Simulation summary

InGaZnO4 (amorphous, bare surface), In atom (bonded to 3 Cl, and to 2 O of the surface) of intact adsorbed InCl3, surface coverage 0.86 nm⁻² by HSE06 ΔSCF on r2SCAN+rVV10 geometries (remark: its lab check passed, but had no case like this; one small patch, and a learned potential made the glass) => In 3d5/2 core-level shift with respect to the substrate line 0.78 eV
O at an interstitial site of the Σ5 (210)[001] symmetrical tilt boundary in CsCl-structured RuAl, area per solute atom of 1.19 nm² by RPBE (remark: not checked against measurements) => Rice-Wang change in work of separation per solute atom, solute at its most stable site on either fracture surface (negative if embrittling) -1.88 eV
beta-Ga2O3 (space group C2/m, No. 12), Au-on-Ga substitution (Au_Ga), charge 0, on the Ga site with 6 O at 1.94 to 2.07 Å, atom: O with 2 Ga at 1.86 to 1.98 Å and 1 Au at 2.02 Å, 2.0 Å from the defect by PBEsol ΔSCF on r2SCAN geometries (remark: such values missed their lab check) => O 1s core-level shift relative to the same site in the perfect crystal 0.24 eV, O 1s core-level binding energy shift relative to the average over O sites in the perfect crystal 0.02 eV
the aqueous cleavage of the Si-H bond of SiH2(GeH3)-H (a cluster model of SiGe) by OH⁻, 3 further explicit waters, etchant at 1 mol/L, associative path by ωB97M-V/SMD//B3LYP-D4 (remark: this method missed its lab check) => ΔG‡ at 25 °C (maximum rise in G from the reactants or any prior minimum) 67.8 kJ/mol, decadic logarithm of the Eyring–Polanyi rate per bond in s⁻¹ at 25 °C with etchant at 1 mol dm⁻³ 0.9, decimal logarithm of the second-order Eyring rate coefficient per bond in dm³ mol⁻¹ s⁻¹ at 25 °C and infinite dilution 0.9
cyclo-C(CH2CH3)CH2CH2CH2CHCH adsorbed on Mo(111) by optB88-vdW//rev-vdW-DF2 (remark: the same calculation in rev-vdW-DF2 missed its lab check) => formation energy w.r.t. CH4(g) + H2(g) 5.02 eV
transition state in the aqueous cleavage of the Si-Si bond of Si(SiH3)2(OH)-SiH3 (a cluster model of silicon) by water, 1 further explicit water, in pure water, direct path with no adduct; at this point: Si-O forms, Si-Si breaks and H transfer by B3LYP-D4/C-PCM => Si–Si distance to the leaving group 3.337 Å, unsigned wavenumber of the imaginary mode 105 cm-1, length of the forming Si–O bond 1.755 Å, angle of the bond being formed to the leaving-group bond 71 deg
amorphous In-Ga mixed oxide with a molar In-to-Ga ratio of 1:2, 16 non-hydroxyl O atoms (those within 4 Å of the defect) at interstitial H (charge -1; as a hydroxyl; nearest metals Ga at 2.4 Å, In at 2.5 Å, In at 2.8 Å, Ga at 2.9 Å and Ga at 3.0 Å) by DFT (r2SCAN) (remark: not checked against measurements; a learned potential made the glass; it may ionize in a larger cell; metals trap two of the electrons, and in HSE06 such forms are almost never as stable as charge +1; without the cell's charged background, about 0.2 eV higher per unit of positive charge) => mean O 1s binding energy shift in the initial-state approximation, relative to the same atoms without the defect -0.06 eV
HfBr4 on a-Si3N4 with 4.3 NH2 and 4.3 NH per nm², coverage 0.86 per nm², reacted: split into HfBr3 (on N) and Br (on Si), 1 Br-Hf bond opened by rev-vdW-DF2//r2SCAN+rVV10 (remark: not checked against measurements; one small patch, and a learned potential made the glass; the surface is metastable, as it has a lower form; other products may be lower) => adsorption energy with surface reaction, referenced to the gas-phase molecule (exothermic negative) -2.10 eV
hydroxylated monoclinic ZrO2(-111), with 4.5 bridging OH per nm², O atom (in C9H17N2O3Zr; bonded to 2 O) of the adsorbed product of the step O-Zr(C5H5)(NMe2)2* + O3 → O-Zr(NMe2)2(C5H5O3)* (earlier: ZrCp(NMe2)3 binds at O-H and loses NMe2 as HNMe2), coverage 0.75 per nm² by r2SCAN ΔSCF on r2SCAN+rVV10 geometries (remark: not checked against measurements; the product may have lower forms; less sure, as electrons probably drifted into a level that the hole pulls down) => core-level O 1s binding-energy shift (relative to O bonded to 2 O in gaseous O3) -8.13 eV, final-state (screening) part of the O 1s shift (relative to O bonded to 2 O in gaseous O3) -2.61 eV
dissociative electron capture by gaseous CdI2 to give CdI⁻ and atomic iodine by B2GP-PLYP-D3(BJ)//ωB97X-D3(BJ) (remark: not checked against measurements) => 0 K thermochemical limit for the reaction 0.42 eV
Ru(0001), with a quarter layer of O in hcp hollows (2×2), surface Ru atom (bonded to H and 9 Ru, and to P of the adsorbate; 1.1 Å below the adsorbate-free surface's top heavy atom) beside reacted PH3 (split into PH2 (on Ru) and H (on Ru)), coverage 0.99 per nm² by r2SCAN ΔSCF on r2SCAN+rVV10 geometries (remark: its lab check passed, but had no case like this; other products may be lower) => Ru 3d5/2 XPS peak position on a Fermi-referenced binding-energy scale calibrated with one measured line 279.67 eV, Ru 3d5/2 core-level shift with respect to the substrate line -0.32 eV, Ru 3d5/2 CLS in the initial-state approximation, relative to the substrate peak -0.36 eV, final-state component of the Ru 3d5/2 CLS (referenced to the substrate line) 0.04 eV
the gas-phase dissociative ionization e⁻ + ScCl2(OMe) → ScCl(OMe) + Cl⁺ + 2 e⁻ by ωB97M-V//ωB97X-D3(BJ) (remark: not checked against measurements) => 0 K thermochemical limit for the reaction 18.22 eV